First-principles data

## LiO<sub>2</sub>Cl (space group P4<sub>2</sub>/ncm, #138), two-dimensional structure, 1L
rev-vdW-DF2 results
calculated smallest valence-to-conduction band gap at the same k-point: 3.325 eV

## AgPtF<sub>6</sub> (space group R-3, #148), H<sub>i</sub><sup>×</sup> center, 32-atom host supercell
DFT (PBEsol) results
N(E) within ~0.4 eV of E<sub>F</sub>: 0.644 states/eV per atom

## Au<sub>3</sub>Mn (0001) (space group P6<sub>3</sub>/mmc, #194), slab thickness = 4.7 Å
optPBE-vdW results
remark: not the ground state
vacuum work function: 5.0 eV

## In<sub>6</sub>P<sub>2</sub>As<sub>3</sub>Sb (space group P2/m, #10), V<sub>As</sub><sup>×</sup> center (site 1 of 2), 24-atom host supercell
hybrid DFT (HSE06) results
N(E) within ~0.4 eV of E<sub>F</sub>: 0.304 states/eV per atom

## TlAcSe<sub>2</sub> (space group R-3m, #166)
r2SCAN+SOC results
remark: doubtful: it includes the strain energy of another functional's geometry
heat of formation: -1.6 eV/atom

## TlGeSbBr<sub>6</sub> (11-20) (space group P312, #149), slab thickness = 7.1 Å
HISS results
electron affinity χ: 3.4 eV

## Mg<sub>3</sub>BN<sub>3</sub> (space group P4/mmm, #123), Si<sub>B</sub> center, 1 of 8 replaced
hybrid DFT (HSE06) results
calculated largest energy gap near the Fermi level: 0.644 eV
calculated E<sub>gap</sub> (HOMO-LUMO): 0.000 eV
net magnetic moment of the simulation cell (spin only): 1 Bohr magnetons
max. atomic spin moment m<sub>s</sub>: 0.105 Bohr magnetons

## KNa2YCl6 (space group R-3)
DFT (PBEsol) results
remark: doubtful
c lattice constant: 18.76 Å

## AlZr<sub>2</sub>Si<sub>2</sub>, (100) slab, thickness: approx. 8 Å, indexing: ordered cell, substitution: Ga for outermost Al
PBEsol+D3(BJ)-ATM results
vacuum work function: 4.2 eV

## LiNbO3-type ZnSnO3 (space group R3c), B substituting for Zn, 1 in 8
hybrid DFT (HSE06) results
calculated largest energy gap near the Fermi level: 2.726 eV
calculated E<sub>gap</sub> (HOMO-LUMO): 0.000 eV
measured: undoped ZnSnO3 (R3c): band gap 3.4 eV

## Pd2CuIn (space group I4/mmm)
PET-OMat-S (machine-learned potential) results
Hill shear modulus: 46.27 GPa
aggregate Young's modulus Y (VRH): 124.6 GPa
second-order elastic constant C<sub>11</sub>: 180.6 GPa
second-order elastic constant C<sub>12</sub>: 102.6 GPa
second-order elastic constant C<sub>13</sub>: 120.2 GPa
second-order elastic constant C<sub>33</sub>: 171.5 GPa

## PtIrGe<sub>4</sub> (110) (space group I4<sub>1</sub>/amd, #141), slab thickness = 4.2 Å
DFT (r2SCAN) results
N(E) within ~0.2 eV of E<sub>F</sub>: 0.449 states/eV per atom

## Al<sub>2</sub>BiLaO<sub>6</sub> (space group Imm2, #44), Ti<sub>Bi</sub> center, 1 of 4 replaced
BEEF-vdW results
substitutional energy: -2.6 eV

## LaNbO4 (space group I41/a), Al substituting for Nb, 1 in 8
MACE-MPA-0 (machine-learned potential) results
substitutional energy: 3.3 eV

## Rh6Zn5B (space group Immm), (001) surface, 18.4 Å film
DFT (PBEsol) results
vacuum work function: 4.8 eV

## Pb<sub>6</sub>SSe<sub>3</sub>Te<sub>2</sub> (space group Pmm2, #25), In<sub>Pb</sub> center (site 2 of 6), 1 of 12 replaced
r2SCAN+rVV10+SOC results
calculated E<sub>gap</sub> (HOMO-LUMO): 0.000 eV

## TiAl<sub>2</sub>O<sub>5</sub> (space group Cmc2<sub>1</sub>, #36), Zn<sub>Al</sub> center (site 1 of 2), 1 of 12 replaced
r2SCAN+D3(BJ)-ATM results
remark: doubtful: the cell isn't fully relaxed
calculated largest energy gap near the Fermi level: 3.022 eV
calculated E<sub>gap</sub> (HOMO-LUMO): 0.383 eV

## TiCdTlCsO<sub>4</sub> (space group I-4, #82)
hybrid DFT (HSE06) results
remark: doubtful: the cell and its end members may not have kept one structure
enthalpy of mixing ΔH<sub>mix</sub> from the I-4 end members Cs<sub>2</sub>CdTiO<sub>4</sub> and Tl<sub>2</sub>CdTiO<sub>4</sub>: -0.539 meV/atom

## Co<sub>4</sub>FeVB<sub>8</sub> (space group C2/m, #12)
DFT (PBEsol) results
cell volume per atom: 8 A^3/atom

## Cd<sub>2</sub>STe (space group Pmn2<sub>1</sub>, #31)
PBEsol+D3 results
remark: doubtful: it includes the strain energy of another functional's geometry
heat of formation: -0.5 eV/atom

## WNbSSe<sub>3</sub> (space group Pmn2<sub>1</sub>, #31), Cl<sub>S</sub> center, 1 of 4 replaced
GFN1-xTB (tight binding) results
N(E) within ~0.4 eV of E<sub>F</sub>: 0.522 states/eV per atom

## ZnHg<sub>2</sub>CdS<sub>4</sub> (11-20) (space group P3m1, #156), slab thickness = 8.1 Å
MACE-MPA-0 (machine-learned potential) results
γ<sub>surf</sub>: 0.2 J/m2

## Pt<sub>7</sub>Rh<sub>2</sub> (space group P-31m, #162), Ni<sub>Pt</sub> center (next to 6 Pt and 6 Rh), 1 of 21 replaced
TM results
max. atomic spin moment m<sub>s</sub>: 0.001 Bohr magnetons

## HfPd2In (space group P4/mmm)
DFT (PBEsol) results
cell volume per atom: 18 A^3/atom

## Ni<sub>4</sub>Co<sub>3</sub>W (space group I4/mmm, #139)
DFT (r2SCAN) results
unit cell dimension a: 3.484 Å
c lattice constant: 14.73 Å

## TlRbI<sub>2</sub> (11-20) (space group R3m, #160), slab thickness = 12.3 Å
hybrid DFT (HSE06) results
E<sub>vac</sub> − E<sub>VBM</sub>: 5.6 eV

## NiPdSb (110) (space group F-43m, #216), slab thickness = 4.1 Å
HISS results
N(E) within ~0.2 eV of E<sub>F</sub>: 0.311 states/eV per atom

## rock-salt KCl (space group Fm-3m), O substituting for Cl, 25% O
DFT (r2SCAN) results
unit cell dimension a: 6.150 Å
average of the 6 shortest interatomic distances from the doping site: 3.075 Å
relative change in volume per atom: -6.526 %

## Cu<sub>2</sub>Ca<sub>2</sub>AsSb (space group P-6m2, #187)
r2SCAN+rVV10 results
calculated electronic band gap: 0.0 eV

## Zr2C (space group P-3m1), neutral Zr interstitial, 27-atom cell
DFT (LDA) results
N(E) within ~0.4 eV of E<sub>F</sub>: 0.875 states/eV per atom

## Y<sub>5</sub>Ge<sub>6</sub> (space group Cmmm, #65)
mBEEF results
N(E) within ~0.4 eV of E<sub>F</sub>: 0.448 states/eV per atom

## CuCaO<sub>2</sub> (space group P4/mmm, #123), Li<sub>i</sub><sup>×</sup> center, 32-atom host supercell
DFT (r2SCAN) results
largest displacement magnitude among host-lattice atoms: 0.450 Å